Simulation summary

Formula & Space group & Case & Theory & Remark & Result \\
\hline
YSc2InN4 & No. 160 & V_Y^{×} defect, periodic cell with 32 atoms & DFT-PBE & - & mean radial displacement of the defect's first coordination shell (positive outward) 0.135 angstrom; largest host-atom relaxation distance 0.157 angstrom \\
ScN (scandium(III) nitride) & No. 225 & V_N^{×} defect, periodic cell with 32 atoms & DFT (LDA) & - & mean radial displacement of the defect's first coordination shell (positive outward) 0.073 angstrom; largest host-atom relaxation distance 0.073 angstrom \\
Li2Si & R-3m & neutral Si vacancy, 24-atom cell & DFT (r2SCAN) & doubtful: the result may have an error that comes from the set-up or the analysis & mean radial displacement of the defect's first coordination shell (positive outward) -0.336 angstrom \\
NbMoS4 & No. 187 & V_S^{×} defect (next to 3 Nb), periodic cell with 24 atoms & PBE+D3(BJ) & - & mean radial displacement of the defect's first coordination shell (positive outward) 0.121 angstrom; largest host-atom relaxation distance 0.271 angstrom \\
SnSiGe2 & I-42d & neutral Si vacancy, under -3% of biaxial strain in the (001) plane, 32-atom cell & DFT-PBEsol & - & mean radial displacement of the defect's first coordination shell (positive outward) -0.493 angstrom; largest host-atom relaxation distance 0.497 angstrom \\
PbSi3O8 & No. 5 & V_O^{×} defect (site 4 of 4), periodic cell with 24 atoms & DFT-PBEsol & doubtful: the result may have an error that comes from the set-up or the analysis & mean radial displacement of the defect's first coordination shell (positive outward) 0.012 angstrom \\
In2CTe & No. 160 & V_Te^{×} defect, periodic cell with 28 atoms & DFT-PBE & - & mean radial displacement of the defect's first coordination shell (positive outward) -0.221 angstrom; largest host-atom relaxation distance 0.436 angstrom \\
ScAlO3 (scandium orthoaluminate) & No. 161 & Al_Sc^{×} defect, periodic cell with 40 atoms & DFT-PBEsol & - & mean radial displacement of the defect's first coordination shell (positive outward) -0.117 angstrom; largest host-atom relaxation distance 0.181 angstrom \\
Ge5SiN8 & Pm & neutral N vacancy (site 1 of 8), 28-atom cell & DFT-PBE & - & mean radial displacement of the defect's first coordination shell (positive outward) -0.114 angstrom; largest host-atom relaxation distance 0.267 angstrom \\
GaN & P63mc & neutral N vacancy, under +4.5% of biaxial strain in the (0001) plane, 36-atom cell & DFT-PBE & - & mean radial displacement of the defect's first coordination shell (positive outward) -0.002 angstrom; largest host-atom relaxation distance 0.161 angstrom \\
GaAl2N3 & Immm & neutral N vacancy (site 2 of 2), 30-atom cell & DFT-PBE & - & mean radial displacement of the defect's first coordination shell (positive outward) -0.014 angstrom; largest host-atom relaxation distance 0.184 angstrom \\
MnSnO4 & No. 10 & V_Mn^{×} defect, periodic cell with 24 atoms & DFT-PBEsol & - & mean radial displacement of the defect's first coordination shell (positive outward) 0.227 angstrom; largest host-atom relaxation distance 0.417 angstrom \\